Computed values

Task: estimate the r²SCAN result for cubic IrRe3 (Pm-3m, #221).
Answer: bulk modulus 401 GPa

Q: What does SevenNet-0 (machine-learned potential) give for tetragonal Ag2AuMg3 (P4/mmm, #123)?
A: The bulk modulus is 69 GPa.

Task: estimate the PET-OMAD-S (machine-learned potential) result for orthorhombic HfY3N4 (Cmmm, #65).
Answer: bulk modulus 211 GPa

Q: What does SevenNet-0 (machine-learned potential) give for monoclinic Co2Zr8N (C2/m, #12)?
A: The bulk modulus is 107 GPa.

Q: What does PBEsol give for cubic Ni6LuSe8 (Fm-3m, #225)?
A: The bulk modulus is 77 GPa.

Task: estimate the MACE-MPA-0 (machine-learned potential) result for rhombohedral Zr2TiCr2N5 (R3m, #160).
Answer: bulk modulus 231 GPa

Q: What does r²SCAN give for cubic FeBe4Ge (F-43m, #216)?
A: The bulk modulus is 159 GPa.

Task: estimate the PBEsol result for tetragonal Pt4FePd3 (P4/mmm, #123).
Answer: bulk modulus 241 GPa

Q: What does PBEsol give for Au2In2S3Te (C2)?
A: The bulk modulus is 30 GPa.

Q: What does PBEsol give for rhombohedral Na2CsP (R-3m, #166)?
A: The bulk modulus is 14 GPa.

Q: What does PET-OMAD-S+D3(BJ) (machine-learned potential) give for monoclinic BiI2 (C2/m, #12)?
A: The bulk modulus is 22 GPa.

Task: estimate the PET-OMat-S (machine-learned potential) result for orthorhombic Zn4MgS4Te (Imm2, #44).
Answer: bulk modulus 59 GPa